At the PBEsol level, Sr2NiO3Br (space group P4/nmm) (remark: without LO-TO splitting) shows a top zone-centre optical mode of 570 1/cm.
According to optPBE-vdW, Al₂Ni₃ZnHf₂ (space group P3m1) has a density of states N(E) averaged over approximately E_F ± 0.2 eV of 0.509 states/eV per atom.
According to PBEsol, HfTa2Ir3Zn6 (space group Cmm2) has an elastic-constant Debye temperature T_D of 274.8 K.
According to PBEsol+DMFT, CuCo₄Se₈ (space group F-43m) (uniaxial strain ∥ [001]: +1.2%) has a calculated energy band gap of 0.00 eV.
At the PET-OMat-S (machine-learned potential) level, B2 CoAl (space group Pm-3m) shows a ΔH_f of -0.61 eV atom⁻¹. When it is measured, the formation enthalpy is -110 kJ/mol.
At the MACE-MPA-0 (machine-learned potential) level, Ba2Au4Zn3Ga (space group P-4m2) (remark: without LO-TO splitting) shows a top zone-centre optical mode of 143 1/cm.
At the HSE06+D3 level, C₄H₉N (space group P2₁/c) shows a shortest N nearest-neighbour distance of 1.026 angstrom and a d_max from N to its first coordination shell of 1.026 angstrom.
At the r2SCAN+D3(BJ) level, NbZrV2Se8 (space group P2/m) (at 1 GPa) shows an average volume per atom of 21.3 Å3/atom.